DFT results

[r²SCAN+rVV10] Sr4HgI8 [Cm, No. 8]: mercury electric field gradient (V_zz) = -1.43 ×10²¹ V/m², asymmetry parameter of the electric field gradient at Hg = 0.10, Hg quadrupolar coupling constant C_Q (absolute value) = 13.4 MHz, frequency of the uppermost Hg NQR line = 6.69 MHz
[r²SCAN] Rh2AuBe3 [P4/mmm]: gold electric field gradient (V_zz) = -21.3 ×10²¹ V/m², asymmetry parameter of the electric field gradient at Au = 0.00, Au quadrupolar coupling constant C_Q (absolute value) = 281 MHz, frequency of the uppermost Au NQR line = 141 MHz
[r²SCAN] Y3IrSn3 [C2/m, No. 12]: iridium electric field gradient (V_zz) = 16.3 ×10²¹ V/m², asymmetry parameter of the electric field gradient at Ir = 0.66, Ir quadrupolar coupling constant C_Q (absolute value) = 322 MHz, frequency of the uppermost Ir NQR line = 172 MHz
[r²SCAN] LaIrSiN [P4/nmm, No. 129]: iridium electric field gradient (V_zz) = 12.1 ×10²¹ V/m², asymmetry parameter of the electric field gradient at Ir = 0.00
[r²SCAN] Pt2AuB [R-3m, No. 166]: platinum electric field gradient (V_zz) = -9.14 ×10²¹ V/m², asymmetry parameter of the electric field gradient at Pt = 0.00, gold electric field gradient (V_zz) = -18.4 ×10²¹ V/m², asymmetry parameter of the electric field gradient at Au = 0.00, Au quadrupolar coupling constant C_Q (absolute value) = 244 MHz, frequency of the uppermost Au NQR line = 122 MHz
[r²SCAN] LaPdPt2Si2 [P-3m1, No. 164]: platinum electric field gradient (V_zz) = 8.35 ×10²¹ V/m², asymmetry parameter of the electric field gradient at Pt = 0.00
[r²SCAN] Sr2ZrIrO6 [I4/m, No. 87]: iridium electric field gradient (V_zz) = -6.07 ×10²¹ V/m², asymmetry parameter of the electric field gradient at Ir = 0.00, Ir quadrupolar coupling constant C_Q (absolute value) = 120 MHz, frequency of the uppermost Ir NQR line = 59.8 MHz
[r²SCAN] La3IrAg [P-1]: iridium electric field gradient (V_zz) = -23.6 ×10²¹ V/m², asymmetry parameter of the electric field gradient at Ir = 0.66, Ir quadrupolar coupling constant C_Q (absolute value) = 465 MHz, frequency of the uppermost Ir NQR line = 249 MHz